DFT results

Formula	Symmetry	Case	Functional	Remark	Surface energy [J/m^2]
wurtzite beryllium oxide(213̄0) surface	-	-	r²SCAN	-	1.6
Rb₃SbTe₃Se(022̄1) surface	R3m, #160	-	r2SCAN+rVV10	-	0.3
barium chloride (BaCl₂)	P6̄2m, #189	(112̄0) facet	r2SCAN+rVV10	-	0.4
SrSn₂(101̄1) surface	P3̄m1, #164	-	r²SCAN	-	0.6
Sr₂Sb(001) surface	I4/mmm, #139	-	r2SCAN+rVV10	-	0.6
Ta₂WC₃(011̄2) surface	P3̄m1, #164	-	r²SCAN	-	1.4
MnPdPt₂(212) surface	P4/mmm, #123	-	r²SCAN	-	1.9
TaMnCo₂(110) surface	Fm3̄m, #225	-	r²SCAN	-	2.8
La₃MnPO₃Te(105) surface	P4/nmm, #129	-	r²SCAN	-	0.8
NaFeO2	Pna21	(110) surface	r²SCAN	may be polar	1.1
Mg3Ni2Mn3O8	C222	(021) surface	r2SCAN+U	-	1.3
C₅H₄(010) surface	P1, #1	-	r2SCAN+rVV10	-	0.1
W₃Al₈(312̄) surface	C2/m, #12	-	r²SCAN	-	1.9
MgBeTe₂(103) surface	I4̄2d, #122	-	r2SCAN+rVV10	-	0.6
Cd₂PF(101) surface	I4₁/amd, #141	-	r2SCAN+rVV10	perhaps lowered by a distortion	0.6
TlCd5O(OH)6F5	Pm	(001) surface	r2SCAN+rVV10	may be polar	0.8